Simulation summary

r2SCAN+rVV10 with HSE06 band edges gives P63/mmc Cd(0001) on Fm-3m MgO(100) (remark: this method failed a lab check: a barrier's change between two metals on one substrate) a barrier height Φ$_{Bn}$ of 3.51 eV and a barrier height Φ$_{Bp}$ of 3.18 eV.
r2SCAN+rVV10 with HSE06 band edges gives a hexagonal Zr(10-10) contact on orthorhombic YCrO$_{3}$(110) (remark: this method failed a lab check: a barrier's change between two metals on one substrate) a barrier height Φ$_{Bn}$ of 1.16 eV and a barrier height Φ$_{Bp}$ of 3.27 eV.
r2SCAN+rVV10 with HSE06 band edges gives a hexagonal TaB$_{2}$(10-11) contact on orthorhombic RuGa$_{2}$(111), fit 2 (remark: this method failed a lab check: a barrier's change between two metals on one substrate) a barrier height Φ$_{Bn}$ of 0.888 eV and a barrier height Φ$_{Bp}$ of -0.299 eV.
r2SCAN+rVV10 with HSE06 band edges gives Pnma Cr3C(010) on P42/n Ag4SiO4(110) (remark: this method failed a lab check: a barrier's change between two metals on one substrate) a barrier height Φ$_{Bn}$ of 0.147 eV and a barrier height Φ$_{Bp}$ of 1.65 eV.
r2SCAN+rVV10 with HSE06 band edges gives a cubic Rh(100) contact on cubic MgRh$_{2}$O$_{4}$(100) (remark: this method failed a lab check: a barrier's change between two metals on one substrate) a barrier height Φ$_{Bn}$ of 1.72 eV and a barrier height Φ$_{Bp}$ of 1.39 eV.
r2SCAN with hybrid band edges gives amorphous P2O5 on 4H-SiC (remark: a learned potential made the glass; this method failed a lab check: barrier for electrons) an electron tunneling barrier of 5.32 eV.
r2SCAN+rVV10 with HSE06 band edges gives a cubic PrH$_{2}$(111) contact on orthorhombic Bi$_{2}$O$_{2}$S(021) (remark: this method failed a lab check: a barrier's change between two metals on one substrate; 4f levels left out) a barrier height Φ$_{Bn}$ of -0.864 eV and a barrier height Φ$_{Bp}$ of 2.20 eV.
r2SCAN+rVV10 with HSE06 band edges predicts that a cubic Rh(100) contact on rhombohedral KLaO$_{2}$(10-14) (remark: this method failed a lab check: a barrier's change between two metals on one substrate) has a barrier height Φ$_{Bn}$ of 2.44 eV and a barrier height Φ$_{Bp}$ of 2.69 eV.
r2SCAN+rVV10 with HSE06 band edges gives a hexagonal WB$_{2}$(0001) contact on cubic CdTe(110) (remark: this method failed a lab check: a barrier's change between two metals on one substrate) a barrier height Φ$_{Bn}$ of -0.153 eV and a barrier height Φ$_{Bp}$ of 1.44 eV.
r2SCAN+rVV10 with HSE06 band edges gives a cubic Pd(100) contact on tetragonal Sr$_{2}$ZnN$_{2}$(001), fit 2 (remark: this method failed a lab check: a barrier's change between two metals on one substrate) a barrier height Φ$_{Bn}$ of 1.07 eV and a barrier height Φ$_{Bp}$ of 0.556 eV.
r2SCAN+rVV10 with HSE06 band edges gives R-3m PdCoO2(0001) on Fm-3m CaF2(111) (remark: this method failed a lab check: a barrier's change between two metals on one substrate) a barrier height Φ$_{Bn}$ of 3.12 eV and a barrier height Φ$_{Bp}$ of 6.37 eV.
r2SCAN with HSE06 band edges gives a NiSi$_{2}$/AlSb(001) Schottky junction (remark: this method failed a lab check: a barrier's change between two contacts on one III–V crystal; this method failed a lab check: a barrier's change between two nitrides or other such compounds on Si or Ge) a barrier height Φ$_{Bn}$ of 0.846 eV and a barrier height Φ$_{Bp}$ of 0.725 eV.
r2SCAN+rVV10 with HSE06 band edges gives Fm-3m TiN(100) on F-43m YNiBi(100) (remark: this method failed a lab check: a barrier's change between two metals on one substrate) a barrier height Φ$_{Bn}$ of 0.153 eV and a barrier height Φ$_{Bp}$ of 0.0661 eV.
r2SCAN+rVV10 with HSE06 band edges gives a hexagonal Mg(10-11) contact on orthorhombic Ag$_{2}$SO$_{4}$(011) (remark: this method failed a lab check: a barrier's change between two metals on one substrate) a barrier height Φ$_{Bn}$ of 0.198 eV and a barrier height Φ$_{Bp}$ of 2.96 eV.
r2SCAN+rVV10 with HSE06 band edges gives a cubic Sc$_{3}$InN(110) contact on orthorhombic Ba$_{2}$ZnAs$_{2}$(010) (remark: this method failed a lab check: a barrier's change between two metals on one substrate) a barrier height Φ$_{Bn}$ of 0.138 eV and a barrier height Φ$_{Bp}$ of 0.978 eV.
r2SCAN+rVV10 with HSE06 band edges gives a rhombohedral Bi(0001) contact on trigonal AgScSe$_{2}$(10-10), fit 2 (remark: this method failed a lab check: a barrier's change between two metals on one substrate) a barrier height Φ$_{Bn}$ of 0.272 eV and a barrier height Φ$_{Bp}$ of 1.08 eV.
r2SCAN+rVV10 with HSE06 band edges gives a cubic MgCu$_{2}$(110) contact on orthorhombic Ba$_{2}$ZnBi$_{2}$(010) (remark: this method failed a lab check: a barrier's change between two metals on one substrate) a barrier height Φ$_{Bn}$ of 0.0970 eV and a barrier height Φ$_{Bp}$ of -0.0651 eV.
r2SCAN+rVV10 with HSE06 band edges gives an orthorhombic Y$_{3}$Ge$_{4}$(001) contact on rhombohedral InSe(0001) (remark: this method failed a lab check: a barrier's change between two metals on one substrate) a barrier height Φ$_{Bn}$ of 0.349 eV and a barrier height Φ$_{Bp}$ of 0.775 eV.
r2SCAN+rVV10 with HSE06 band edges gives a tetragonal NbRu(101) contact on tetragonal AlInP$_{2}$(100) [zincblende (110)] (remark: this method failed a lab check: a barrier's change between two metals on one substrate) a barrier height Φ$_{Bn}$ of 1.06 eV and a barrier height Φ$_{Bp}$ of 1.13 eV.
r2SCAN+rVV10 with HSE06 band edges predicts that a tetragonal FePt(001) contact on tetragonal InGaP$_{2}$(112) [zincblende (110)] (remark: this method failed a lab check: a barrier's change between two metals on one substrate) has a barrier height Φ$_{Bn}$ of 0.817 eV and a barrier height Φ$_{Bp}$ of 0.964 eV.
r2SCAN with HSE06 band edges predicts that a ZrB$_{2}$/CdSe(000-1) Schottky junction (remark: this method failed a lab check: a barrier's change between two contacts on one III–V crystal; this method failed a lab check: a barrier's change between two nitrides or other such compounds on Si or Ge) has a barrier height Φ$_{Bn}$ of 0.169 eV and a barrier height Φ$_{Bp}$ of 1.25 eV.
r2SCAN+rVV10 with HSE06 band edges gives a cubic Rh(111) contact on trigonal SrSb$_{2}$O$_{6}$(11-20) (remark: this method failed a lab check: a barrier's change between two metals on one substrate) a barrier height Φ$_{Bn}$ of 1.62 eV and a barrier height Φ$_{Bp}$ of 3.23 eV.
r2SCAN with HSE06 band edges gives a Ru$_{2}$Si/ZnTe(110) Schottky junction (remark: this method failed a lab check: a barrier's change between two contacts on one III–V crystal; this method failed a lab check: a barrier's change between two nitrides or other such compounds on Si or Ge) a barrier height Φ$_{Bn}$ of 1.13 eV and a barrier height Φ$_{Bp}$ of 0.832 eV.
r2SCAN+rVV10 with HSE06 band edges predicts that an orthorhombic IrGe(001) contact on tetragonal WO$_{3}$(001) (remark: this method failed a lab check: a barrier's change between two metals on one substrate) has a barrier height Φ$_{Bn}$ of -0.390 eV and a barrier height Φ$_{Bp}$ of 2.05 eV.